{"compound": "HfSn2GeN4", "space_group": "#8", "method": "CAM-B3LYP", "volume [Å³ per atom]": 15.6}